Calculated properties

Within r²SCAN, the point defect In_{Hf} in HZO (HfZrO4) (space group Cmmm) is found to have a minimum In–O interatomic distance in charge state +1 of 2.08 Å and an off-center displacement of In (charge state +1) of 0.19 Å.
Within r²SCAN with HSE06 band edges, Ca on Nb's site in ferroelectric LiNbO3 (space group R3c) (remark: the host's gap is unsure; the carriers probably lie mostly on the host's atoms) is found to have a (+/3−) level relative to the valence band maximum of 1.58 eV and a (+/3−) level's depth below the conduction band minimum of 3.45 eV.
Within r²SCAN, a Zn atom (bonded to 5 O; 3.00 Å from the defect) at an O vacancy (charge +2; the missing O was bonded to 2 In and 1 Zn; nearest metals Zn at 2.3 Å, In at 2.3 Å, In at 2.5 Å, Zn at 3.0 Å and Zn at 3.1 Å) in amorphous indium zinc oxide with an atomic In:Zn ratio of 5:1 (remark: such values missed their lab check; a learned potential made the glass) is found to have a C_Q(⁶⁷Zn) of -17.5 MHz and an asymmetry ηQ of the quadrupole coupling tensor of 0.50.
Within PBEsol, the band of the Si-O stretch of O bonded to Hf and Si (mixed with the symmetric N-C stretch of CH3 bonded to N; the lower in wavenumber of 2 such; one mode per cell) at the reacting site after the step Hf-O-H* + SiH(NMe2)3 → Hf-O-SiH(NMe2)2* + HNMe2 (earlier: HfCl4 binds at O-H and loses Cl as HCl, then H2O replaces the grafted group's Cl with OH, releasing HCl (three times)) on OH-terminated α-cristobalite SiO2(101) with 4.9 single Si-OH groups per nm² (cell covering 1.6 square nanometres) (remark: such values missed their lab check in r2SCAN+rVV10; the product may have lower forms) is found to have a harmonic frequency ω of 914 cm^-1.
Within r²SCAN, an O atom (bonded to 3 In and 1 Zn; 2.53 Å from the defect) at interstitial H (charge -1; as a hydroxyl; nearest metals Zn at 2.4 Å, In at 2.6 Å, Ga at 2.6 Å, In at 2.7 Å and In at 2.9 Å) in amorphous In-Ga-Zn-O (In:Ga:Zn = 3:1:1) (remark: not checked against measurements; a learned potential made the glass; metals trap two of the electrons, and in HSE06 such forms are almost never as stable as charge +1; includes a lasting rearrangement of the glass; without the cell's charged background, about 0.2 eV higher per unit of positive charge; with the core hole its sign may differ) is found to have an initial-state O 1s core-level shift (CLS) from the mean O binding energy in the defect-free film of -0.15 eV and a change in the atom's initial-state O 1s binding energy on introducing the defect of 0.10 eV.
An ordered monolayer of the aminosilane C12H29NSi (O-H* + R-SiMe2(NMe2) → O-SiMe2R* + HNMe2, R = octyl) on monoclinic HfO2(001) hydroxylated to 7.6 bridging OH nm⁻² (packing density 2.53 molecules/nm², 2 per supercell) was studied in rev-vdW-DF2 (remark: this kind of calculation missed its lab check; such tilts were far too large), where its mean chain tilt from the substrate normal equals 54.5 deg.
Within r²SCAN, a Ga atom (bonded to 4 O; 3.96 Å from the defect) at interstitial H (charge +1; as a hydroxyl; nearest metals Zn at 2.2 Å, Zn at 2.4 Å, In at 2.6 Å, Zn at 2.6 Å and Ga at 2.9 Å) in amorphous In-Ga-Zn-O (In:Ga:Zn = 1:3:2) (remark: such values missed their lab check; a learned potential made the glass) is found to have a ⁷¹Ga C_Q of -15.5 MHz and an asymmetry ηQ of the quadrupole coupling tensor of 0.34.
Within ωB97M-V//ωB97X-D3(BJ), the gas-phase dissociative ionization e⁻ + LaH(NMe2)2 → La(NMe2)2⁺ + H + 2 e⁻ (remark: not checked against measurements) is found to have a 0 K thermochemical limit for the reaction of 7.55 eV.
Within PBEsol ΔSCF on r²SCAN+rVV10 geometries, an Al atom (bonded to 3 C, and to F of the surface) of intact adsorbed AlMe3 on (0001) surface of AlN with three fluorine atoms for every four outermost aluminum atoms (surface coverage 1.00 nm⁻²) (remark: not checked against measurements; the slab has an unscreened polarization field; a bond of the surface opens) is found to have an aluminum 2p3/2 core-electron binding energy shift (ΔCEBE) from Al bonded to 3 C in an isolated Al(CH₃)₃ molecule of 1.29 eV.
Within LDA, polar orthorhombic (Pca21) HfO2 with Ba on 6.25% of the cation sites and compensating vacancies on 3.12% of the O sites ((001) thin film under -2% biaxial strain, one quasirandom Hf30Ba2O62 supercell) (remark: not checked against measurements) is found to have an a-axis length of 5.121 Å, a lattice parameter b of 4.873 Å and a lattice parameter c of 5.126 Å.
Within LAK on r²SCAN geometries, an O atom (bonded to 4 In; to 3 In without the defect; 3.51 Å from the defect) at interstitial H (charge -1; as a hydroxyl; nearest metals Zn at 2.5 Å, In at 2.5 Å, In at 2.7 Å, In at 2.8 Å and In at 3.0 Å) in amorphous In-Ga-Zn-O (In:Ga:Zn = 4:1:1) (remark: such values missed their lab check; a learned potential made the glass; metals trap two of the electrons, and in HSE06 such forms are almost never as stable as charge +1; includes a lasting rearrangement of the glass) is found to have a ¹⁷O QCC (C_Q) of 3.10 MHz.
Within LC-ωPBE-D3(BJ)/SMD//B3LYP-D4, the aqueous cleavage of the Si-N bond of SiF3-N(SiH3)2 (a cluster model of silicon nitride) by acid hydrolysis with H3O⁺ (4 further explicit waters, etchant at 1 mol/L, associative path) (remark: this method missed its lab check; probably too high, as the hydronium must stay beside the bond) is found to have a Gibbs energy change ΔG for forming the prereaction complex from the separated reactants at 25 °C of 33.0 kJ/mol, a ΔG_TS1 relative to the sum of the isolated reactants (Si–O bond making, T = 25 °C) of 47.4 kJ/mol, a Gibbs free energy of the first intermediate (adduct) relative to the separated reactants at 25 °C of 32.8 kJ/mol, a G(TS2, 2 H transfers) − G(separated reactants) at 25 °C of 45.6 kJ/mol, a second-intermediate free energy referenced to the free reactants (adduct, 25 °C) of 21.6 kJ/mol and a TS3 free energy vs. free reactants (Si-N bond rupture, 25 °C) of 33.5 kJ/mol.
Ga substituting for Al near the interface of Al2O3 with the cation-terminated In0.5Ga0.5As(001) surface (3.3 Å into the amorphous Al2O3 from interface 2, the lower cation-terminated (001) face of In0.5Ga0.5As against Al2O3, at a site bonded to 5 O) was studied in HSE06 (remark: one site in one model; shallow levels aren't counted; includes a wider rearrangement of the stack), where its q (E_VBM ≤ EF ≤ E_CBM, In0.5Ga0.5As) equals 0.00 e.
gaseous Al(acac)2 (name: bis(acetylacetonato)aluminium) was studied in G0W0@ωB97X-D3(BJ)//ωB97X-D3(BJ) (remark: not checked against measurements), where its binding energy of the occupied level numbered 7 from the HOMO, degenerate sets counted once equals 11.2 eV, its binding energy of the occupied level numbered 8 from the HOMO, degenerate sets counted once equals 11.4 eV, its binding energy of the occupied level numbered 9 from the HOMO, degenerate sets counted once equals 11.8 eV, its binding energy of the occupied level numbered 10 from the HOMO, degenerate sets counted once equals 12.0 eV, its binding energy of the occupied level numbered 11 from the HOMO, degenerate sets counted once equals 12.4 eV and its binding energy of the occupied level numbered 12 from the HOMO, degenerate sets counted once equals 12.7 eV.
Within one-shot HSE06 on r²SCAN+rVV10 orbitals and geometries, a free-standing (100) ZnO slab (bct, P42/mnm) comprising 6 cation layers (indices based on a 5.5 × 5.5 × 3.3 Å unit cell, 2×1 supercell, coverage of 4 H2O per 36 Å² on each side) (remark: not checked against measurements; some molecules are loosely bound and turn easily; sensitive to the arrangement of H) is found to have a change in ionization potential relative to the bare film (from the bulk VBM, averaged over both surfaces) of -0.23 eV.
interstitially incorporated Ga in amorphous WO3 (charge state +3, averaged over cells) was studied in r²SCAN (remark: a learned potential made the glass; a saddle is unconfirmed), where its Bader net charge qB of Ga at the top of the migration barrier equals 1.99 e, its N↑ − N↓ at the saddle point of migration equals 0.0 μB, its distance between Ga and the closest neighboring atom in the activated state of migration equals 1.78 Å and its E_strain of the glass (transition state of migration) equals 5.68 eV.
An O atom (of a hydroxyl; neighbours Zn at 1.98 Å (which has 4 O), Zn at 2.12 Å (4 O), Zn at 2.25 Å (3 O); H at 0.994 Å; 0.99 Å from the defect) at interstitial H (charge -1; as a hydroxyl; nearest metals Zn at 2.5 Å, Zn at 2.5 Å, Zn at 2.8 Å, Zn at 2.9 Å and Ga at 3.0 Å) in amorphous gallium zinc oxide with an atomic Ga:Zn ratio of 1:5 was studied in HSE06 on r²SCAN geometries (remark: such values missed their lab check; a learned potential made the glass; metals trap two of the electrons, and in HSE06 such forms are almost never as stable as charge +1; includes a lasting rearrangement of the glass), where its ¹⁷O QCC (C_Q) equals -4.23 MHz and its asymmetry ηQ of the quadrupole coupling tensor equals 0.43.
Within optB88-vdW//rev-vdW-DF2, acac adsorbed on Al-terminated RuAl(100) precovered with 7.4 Al per nm² (1.61 nm² cell, acac: acetylacetonate) (remark: the same calculation in rev-vdW-DF2 missed its lab check on clean surfaces) is found to have a formation energy taking CH4(g), H2O(g) and H2(g) as reference states of 2.12 eV.
Within ωB97X-D3(BJ), the reactant complex of the gas-phase protolysis Ni(tmeda)ClF + HF → Ni(tmeda)F2 + HCl (triplet; tmeda: tetramethylethylenediamine) is found to have a S_rel (298 K, 1 bar, separated reactants as zero) of -139.9 J/(mol K), a length of the additional F-H bond between the two reactants of 1.41 Å, a Mayer bond order of the extra fluorine–hydrogen bond connecting the two reactant fragments of 0.21, a q_Hirshfeld (first reactant fragment) of 0.16 e and an α minus β electron population on the first reactant's atoms of 2.00.
Within HSE06, the point defect Ni_{Mg} in magnesia (MgO) (charge +1, spin 1/2, about D4h symmetry, nucleus: O with 5 Mg at 2.09 to 2.11 Å and 1 Ni at 2.13 Å, 2.13 Å from the atom with the most spin, mean of 2 alike) is found to have an isotropic part of the ¹⁷O hyperfine tensor of -47.2 MHz, a ¹⁷O dipolar hyperfine coupling T (A∥ = a_iso + 2T) of -15.6 MHz, a CQ(¹⁷O) of -2.08 MHz, an asymmetry of the EFG tensor of 0.00, a Voronoi atomic spin population ρ of 0.085 electrons and a s contribution to the site's PAW-sphere spin magnetisation of 0.006 electrons.
Within r²SCAN, an O atom (bonded to 2 In, 1 Ga and 1 Zn at 1.90 to 2.28 Å) (the lower in coupling of 2 such) in amorphous In-Ga-Zn-O (In:Ga:Zn = 3:2:1) (non-defective cell, melt-quench realization 5) (remark: such values missed their lab check; a learned potential made the glass) is found to have a ¹⁷O QCC (C_Q) of -3.03 MHz and an asymmetry ηQ of the quadrupole coupling tensor of 0.70.
Within PBEsol ΔSCF on r²SCAN+rVV10 geometries, a C atom (bonded to 3 H and Si; one of 5 alike) of intact adsorbed SiMe3(NHSiMe3) on adsorbate-free Ta(110) (surface coverage 0.81 nm⁻²) (remark: its lab check passed, but had no case like this; the hole is probably overscreened in this small cell; a charge-transfer final state, so the main line may lie higher) is found to have a C 1s core-level binding energy (CLBE, Fermi-level reference, aligned to one measured peak) of 285.13 eV.
Within HSE06, the (C_{O} + Si_{Zr}) complex in monoclinic zirconium oxide (charge +1, spin 1/2, on the O site with 4 Zr at a mean 2.21 Å, about C1 symmetry, nucleus: Zr with 7 O at 2.02 to 2.41 Å, 3.39 Å from the atom with the most spin) (remark: this charge is never the stable one) is found to have a ⁹¹Zr nuclear quadrupole coupling constant (NQCC) of -38.6 MHz, an asymmetry of the EFG tensor of 0.43, a Voronoi atomic spin population ρ of 0.006 electrons, a s contribution to the site's PAW-sphere spin magnetisation of 0.001 electrons, an atomic p spin population ρp (PAW sphere) of 0.001 electrons and an integrated d spin density inside the atomic PAW sphere of 0.003 electrons.
a Ge dangling bond bonded to two Si atoms and one Ge atom near the interface between SiO2 and fully relaxed Si0.5Ge0.5(001) (1.4 Å into the Si0.5Ge0.5 from interface 1, total charge 0, reaction: Ge-H + H2O → Ge-OH + H2) was studied in r²SCAN (remark: one path at one site in one model; only H's modes are counted, with one too many at the saddle; not checked against measurements), where its forward-barrier shift from zero-point motion with hydrogen equals -0.148 eV, its zero-point vibrational energy (ZPVE) correction to the forward barrier height, deuterium case equals -0.104 eV, its ZPE correction to the reverse activation energy (H) equals -0.006 eV, its ZPVE correction to the reverse reaction barrier with D equals -0.004 eV, its zero-point vibrational energy (ZPVE) correction to the energy of reaction, with H equals -0.142 eV and its ΔZPE of reaction for D equals -0.100 eV.
A Ga atom (neighbours O at 1.81, 1.85, 1.86 and 1.86 Å; nearest metal Ga at 2.76 Å; 4.61 Å from the defect) at an O vacancy holding one H (charge 0; as H on metal; the missing O was bonded to 3 Ga; nearest metals Ga at 1.7 Å, Ga at 2.5 Å, Ga at 2.7 Å, Ga at 3.2 Å and Ga at 3.7 Å) in amorphous Ga2O3 was studied in LAK on r²SCAN geometries (remark: a learned potential made the glass; this form is never the stable one in HSE06), where its atomic s spin population ρs in the PAW sphere equals 0.002 electrons, its p-electron spin moment of the atom within its PAW sphere equals 0.002 electrons and its on-site d spin population (PAW sphere) equals 0.001 electrons.
solid Cr(C10H14O)(CO)3 (C10H14O has SMILES CCOCCc1ccccc1) (molecular crystal, space group P21/c, 4 formula units per primitive cell) was studied in r²SCAN-D4//rev-vdW-DF2 (remark: the same calculation in rev-vdW-DF2 missed its lab check on differences between like compounds; melting and decomposition are ignored; this method overstates metal-organics' vapor pressures, on average over tenfold), where its log₁₀(P_sat/Pa) at 25 °C equals -3.0, its log₁₀(P_sat/Pa) at 100 °C equals 1.0, its log₁₀(P_sat/Pa) at 150 °C equals 2.9, its log₁₀(P_sat/Pa) at 200 °C equals 4.4 and its temperature giving 1 Torr saturation vapor pressure over the solid equals 401 K.
The band of the bend of OH bonded to three La (mixed with the antisymmetric La-O stretch of OH bonded to three La; the 6th highest in wavenumber of 6 such; 6 modes per cell) on hydroxylated hexagonal La2O3(0001), with 10.0 OH per nm² (1.2 nm² cell) was studied in PBEsol (remark: such values missed their lab check in r2SCAN+rVV10; one of several forms of this termination), where its intensity-weighted band center in the harmonic approximation equals 422 cm^-1.
Within rev-vdW-DF2, subsurface N interstitial in Ru(10-10) (least tightly bound of 3 adsorbed N per cell (4.3 per nm²), incorporated at its most favorable site 2.15 to 4.3 Å into the slab, with the others kept on the surface) is found to have a z(N) − z(top atoms of clean surface) of -3.76 Å, a distance between N and the closest Ru atom of 2.00 Å, a distance from N to its nearest N neighbor in the adlayer of 5.82 Å and a N Bader charge of -1.03 e.
interstitially incorporated Ga in amorphous Ni50Zr50 (starting positions at the largest voids, after relaxation, mean over sites) was studied in r²SCAN (remark: this method missed its lab check; a learned potential made the glass; single hops understate the barrier to diffusion), where its lowest single-hop migration barrier equals 0.74 eV.
Within PBEsol ΔSCF on HSE06 geometries, an O atom (bonded to 2 Si at 1.62 to 1.65 Å with an angle of 168°; 4.4 Å from the defect's centre; 0.5 Å into the amorphous Si4O5N2 from the interface) at an O vacancy with added H (charge 0; spin moment 1 μB; 0.3 Å into the amorphous Si4O5N2 from the interface) in a stack of Si4O5N2 film on the Si(001) substrate (remark: atoms' shifts narrowly missed their lab check; one small model of the interface) is found to have an initial-state part of the defect-induced O 1s BE shift (same atom, with vs. without the defect) of -0.02 eV and a screening part of the defect-induced O 1s core-level shift (same atom, with vs. without the defect) of 0.00 eV.
Within r²SCAN+rVV10, a gain peak (mostly the bend of NH bonded to two Si; the higher in wavenumber of 2 such) in the infrared difference spectrum (after less before, reacting groups only, field normal to the surface, 20 cm-1 line width) of the step N-H* + B2H6 → N-B2H5* + H2 on β-Si3N4(0001) surface terminated with 6.0 NH2 and 6.0 NH per nm² (cell covering 1.5 square nanometres) (remark: not checked against measurements; the product may have lower forms) is found to have an integrated absorption intensity A gained per cell, as for one IR line of equal height of 9.5 km/mol.
GaSb (F-43m) at 6.25% Ge occupancy of the Ga site (1.1×10²¹ Ge atoms per cm³) (ordered doping with neutral centers, lattice parameters constrained to undoped r2SCAN+rVV10 values, excluding spin-orbit coupling) was studied in HSE06 on r²SCAN geometries (remark: this method missed its lab check), where its rigid-band blue shift of the absorption edge of the undoped host at the same electron density equals 0.681 eV, its optical effective mass for the same electron doping modeled by a rigid Fermi-level shift in the undoped host equals 0.203 m_e and its ħω_p (unscreened, undoped host in the RBA, equal electron density) equals 2.73 eV.